{"formula": "GaAs", "case": "H at an interstitial site complexed with an As vacancy defect, charge +2, C3v symmetry, local vibrational mode: the 2nd highest of 2, a bend or wag of H across its bond to Ga, 2-fold degenerate", "xc": "DFT (r2SCAN)", "share of the mode's kinetic energy (on the defect's H)": 0.97}
{"formula": "bare RuAl(110)", "case": "ordered monolayer of the phosphonic acid C11H25O3P (R-PO(OH)2 → RPO3H* + ½ H2, R = undecyl)", "xc": "optB88-vdW on rev-vdW-DF2 geometries", "remark": "not checked against measurements; r2SCAN+rVV10's magnetism here may be an artefact; a small difference, which magnifies errors", "reaction energy per added molecule (on going from 3.19 to 3.99 per nm², negative if favourable) [eV]": -3.2}
{"formula": "As2Se3 glass", "case": "one CH4 molecule, site of lowest insertion energy in one supercell, nearest atom of the unperturbed glass 2.97 Å from its center, tightest contact H–Se 2.78 Å, thermal motion neglected", "xc": "r2SCAN+rVV10", "remark": "a learned potential made the glass", "harmonic wavenumber of the guest with the glass held still (highest mode) [cm-1]": 3120, "harmonic wavenumber of the guest with the glass held still (2nd highest mode) [cm-1]": 3110, "harmonic wavenumber of the guest with the glass held still (3rd highest mode) [cm-1]": 3100, "harmonic wavenumber of the guest with the glass held still (4th highest mode) [cm-1]": 2970, "harmonic wavenumber of the guest with the glass held still (5th highest mode) [cm-1]": 1530, "harmonic wavenumber of the guest with the glass held still (6th highest mode) [cm-1]": 1520}
{"formula": "hydroxylated hexagonal La2O3(0001) surface with 10.0 OH/nm²", "case": "reaction O-H* + MoO2Cl2 → O-MoO2Cl* + HCl (first ligand exchange), surface supercell of 1.20 nm²", "xc": "RPBE//r2SCAN+rVV10", "remark": "r2SCAN+rVV10 missed its lab check on barriers; a higher saddle may lie on the way; a lower path may exist; the saddle covers only a later part of the step; the saddle covers only part of the step; the saddle may be that of another motion", "reverse barrier (largest rise from a minimum to a saddle) [eV]": 0.02}
{"formula": "a 6-atom Nb cluster on monolayer MoTe2", "case": "lowest form found, unreacted with the surface", "xc": "DFT (PBEsol)", "remark": "the same calculation in r2SCAN+rVV10 missed its lab check; the program warned about an electronic state", "binding energy per atom against free atoms (positive if bound) [eV]": 5.34}
{"formula": "W on Ga's site with added H near the interface of amorphous Al2O3 on β-Ga2O3(-201)", "case": "at a depth of 2.3 Å inside the β-Ga2O3, measured from interface 1", "xc": "HISS", "remark": "one site in one model; a metastable level in HSE06; the passivant doesn't stay bonded at the defect; its depth differs with its charge; not checked against measurements", "transition level above valence band of β-Ga2O3 (+2/+1) [eV]": 4.93, "transition level above valence band of β-Ga2O3 (+1/0) [eV]": 5.18}
{"formula": "Ti-alloyed polar Pca2₁ Hf0.5Zr0.5O2 with Ti on 12.5% of cation sites", "case": "epitaxially strained to the (111) plane of the polar phase at 0% biaxial strain, in its own lowest-energy orientation, single Hf14Zr14Ti4O64 SQS", "xc": "HSE06 on r2SCAN+rVV10 geometries", "remark": "not checked against measurements", "theoretical band gap (counting any defect levels) [eV]": 4.6}
{"formula": "CH3N(CH3)CH2CH adsorbed on Co/Si-terminated CoSi2(110)", "xc": "r2SCAN+rVV10//rev-vdW-DF2", "remark": "the same calculation in rev-vdW-DF2 missed its lab check", "formation energy (against CH4(g), NH3(g) and H2(g)) [eV]": 2.92}
{"formula": "polar Pca2₁ phase of Hf0.75Zr0.25O2 with 6.25 cat.% Mg and compensating vacancies on 3.12% of O sites", "case": "σ = 0, Hf23Zr7Mg2O62 SQS (one configuration), homogeneous P reversal through P4_2/nmc", "xc": "r2SCAN+rVV10", "volume per cation site (at the transition state) [Å³]": 33.09, "theoretical band gap (at the transition state) [eV]": 4.5}
{"formula": "Σ9 (221)/[1-10] symmetric tilt grain boundary in face-centred cubic Al", "case": "extension normal to the interface at 0 K, in-plane cell vectors frozen, 80-site bicrystal, minimum width 5.6 Å, interfaces 14 Å apart, 450 eV kinetic energy cutoff, strain relative to the solute-free bicrystal length, tensile stress positive", "xc": "DFT (r2SCAN)", "normal stress (at 30% strain) [GPa]": 9.2, "normal stress (at 33% strain) [GPa]": 7.8}
{"formula": "gaseous RhI2", "case": "name: rhodium diiodide", "xc": "r2SCAN-D4//ωB97X-D3(BJ)", "remark": "not checked against measurements; a ground state's spin is unsure; this method's vertical and adiabatic electronic energies are in an impossible order, so at least one is poor", "vertical ionization energy [eV]": 8.60, "adiabatic ionization energy (the cation is rearranged) [eV]": 9.08}
{"formula": "a free-standing (011) film of 8 cation layers cut from antipolar orthorhombic (Pbca) Hf0.5Zr0.5O2", "case": "indexed on a 10.0 × 5.2 × 5.1 Å cell, Hf and Zr in alternate planes, with 6 H2O taken up on each face per 73 Å² cell", "xc": "PBEsol on r2SCAN+rVV10 geometries", "remark": "not checked against measurements; some molecules are loosely bound and turn easily; sensitive to the arrangement of H", "magnitude of the difference between its faces' vacuum levels [eV]": 0.14}
{"formula": "hydroxylated cubic bixbyite Y2O3(111) with 3.1 bridging OH groups per nm²", "case": "reaction O-H* + YCp3 → O-Y(C5H5)2* + CpH (first ligand exchange), surface supercell of 1.94 nm²", "xc": "rev-vdW-DF2//r2SCAN+rVV10", "remark": "not checked against measurements", "adsorption energy before reaction (negative if bound) [eV]": -1.26, "reaction energy (from the separated reactants to the separated products) [eV]": -0.64, "reaction energy (from the separated reactants to the separated products, at the best site found) [eV]": -0.75, "reaction energy (from the separated reactants to the adsorbed products, before desorption) [eV]": -1.01, "desorption energy of the gaseous product [eV]": 0.38}
{"formula": "clean, distorted cubic TaN(100) surface", "case": "C atom (bonded to H, 2 C and Mg, and to Ta of the surface; C-C 1.57 to 1.63 Å, C-Mg 2.20 Å, C-surface Ta 2.38 Å; one of 2 alike) of intact adsorbed MgCp2, at a coverage of 0.65/nm²", "xc": "RPBE ΔSCF on r2SCAN+rVV10 geometries", "remark": "not checked against measurements; the thin slab distorts; the surface is metastable, as it has a lower form; partly dissociated, with a bond stretched by over 18%; the slab is probably too thin, so it may be 0.4 eV off", "core-level C 1s binding-energy shift (relative to C bonded to H, 2 C and Mg in gaseous MgCp2, after adding the adsorbate-free surface's work function) [eV]": -2.50}
{"formula": "TaAl3", "sg": "I4/mmm, No. 139", "case": "D0₂₂, uniaxial tension along [101], other stresses relaxed", "xc": "DFT (r2SCAN)", "distance between the Ta-Al neighbours that the load stretches most (at 12.5% tensile strain) [Å]": 3.256, "distance between the Ta-Al neighbours that the load stretches most (at 15% tensile strain) [Å]": 3.352, "distance between the Ta-Al neighbours that the load stretches most (at 17.5% tensile strain) [Å]": 3.449, "distance between the Ta-Al neighbours that the load stretches most (at 20% tensile strain) [Å]": 3.545}
{"formula": "monoclinic HfO2", "case": "Si substitutional on Hf complexed with a Si substitutional on Hf, charge +1, spin 1/2, about C1 symmetry, nucleus: Si with 4 O at 1.65 to 1.71 Å, part of the defect, 3.2 Å from the atom with the most spin", "xc": "hybrid DFT (HSE06)", "remark": "the isotropic part lacks core polarization", "principal ²⁹Si hyperfine value (smallest in size) [MHz]": -0.36, "principal ²⁹Si hyperfine value (middle in size) [MHz]": 0.46, "principal ²⁹Si hyperfine value (largest in size) [MHz]": 0.51}
{"formula": "aqueous TaO(OH)2-OTaO(OH)2 + OH⁻ reaction (Ta–O cleavage, Ta2O5 cluster model)", "case": "microsolvated by 4 additional H2O, c(etchant) = 1 mol/L, bond hydrolysis", "xc": "ωB97M-V/SMD//B3LYP-D4", "remark": "this method missed its lab check; the metal has fewer neighbors than in many solids, so may react far more easily than its film; the metal may hold too few waters; ωB97M-V's barriers on metals are below measured ones; forms with a further bridge, which can be much lower, were left out", "Gibbs energy barrier at 25 °C (largest rise from the reactants or any minimum reached first) [kJ/mol]": 56.7, "log10 of the Eyring rate per bond in s⁻¹ (25 °C, 1 mol/L of etchant)": 2.9}
{"formula": "a Ge dangling bond (backed by three O) with added OH near the interface of GeO2 on Ge(001)", "case": "3.6 Å into the amorphous GeO2 from interface 2", "xc": "hybrid DFT (HSE06)", "remark": "one site in one model; a nearby site is lower; a lower state of another sort isn't counted; the site was built around H, so may be tight; a lower structure may be missing; not checked against measurements", "passivation reaction energy (negative if exothermic) exchanging atoms with O2 molecules and H2 molecules (Fermi level at mid-gap of Ge) [eV]": -3.90, "passivation reaction energy (negative if exothermic) from H2O, releasing 1/2 H2 (Fermi level at mid-gap of Ge) [eV]": -1.29}
{"formula": "O vacancy near the interface of SiO2 on Si0.25Ge0.75(001) at its own lattice constant", "case": "5.4 Å into the amorphous SiO2 from interface 1, total charge 0, reaction: Si-Si + H2 → Si-H + H-Si", "xc": "r2SCAN+rVV10", "remark": "one path at one site in one model; may include a change elsewhere in the stack; not checked against measurements", "forward barrier [eV]": 2.14, "reverse barrier [eV]": 3.18, "reaction energy (final less initial state) [eV]": -1.04}
{"formula": "MoSi2", "sg": "I4/mmm, No. 139", "case": "freestanding 0.59-nm-thick (101)-oriented thin film, 6 atomic layers, Si termination top and bottom, bulk-truncated d12(Si–Mo) = 0.99 Å, ordered N adatoms (7.4 nm⁻²) on the top face only", "xc": "DFT (r2SCAN)", "remark": "partly reconstructed from the ideal cut; magnetic here, unlike the bulk, perhaps spuriously", "height of N above the film's highest atom [Å]": 0.38, "shortest distance from adsorbed N to Si [Å]": 1.78, "shortest distance from adsorbed N to Mo [Å]": 2.08}
{"formula": "HfHNF adsorbed on Hf/N-terminated HfN(100)", "xc": "rev-vdW-DF2", "Hf-H bond length within the adsorbate [Å]": 2.00, "Hf-N bond length within the adsorbate [Å]": 1.86}
{"formula": "Hf", "sg": "P6_3/mmc, No. 194", "case": "Bi in solid solution", "xc": "RPBE on r2SCAN geometries", "remark": "the same calculation in r2SCAN missed its lab check on differences between solutes", "equilibrium activation energy of diffusion by vacancies, from its most stable site [eV]": 2.73}
{"formula": "Cd-substituted GaAlAs2 (P-4m2, 3.12% of Ga atoms replaced, dopant density 3.4×10²⁰ cm⁻³)", "case": "neutral dopants arranged periodically in an ordered alloy, fixed undoped r2SCAN cell, without spin-orbit interaction", "xc": "TASK on r2SCAN geometries", "remark": "the same calculation in HSE06 missed its lab check", "optical effective mass of the holes [m_e]": 0.518, "unscreened plasma energy [eV]": 0.954}
{"formula": "amorphous In-Ga-O with In:Ga = 1:5", "case": "H atom (of a hydroxyl; nearest O at 0.991 and 1.78 Å; its O has Ga at 2.00 Å (which has 5 O), In at 2.22 Å (6 O), In at 2.32 Å (5 O)) at interstitial H (charge +1; as a hydroxyl; nearest metals Ga at 2.5 Å, Ga at 2.6 Å, In at 2.8 Å, Ga at 2.8 Å and In at 2.9 Å)", "xc": "HSE06 on r2SCAN geometries", "remark": "such values missed their lab check, which had only other elements; a learned potential made the glass", "quadrupole coupling C_Q of ²H [MHz]": 0.219, "field-gradient asymmetry η": 0.05}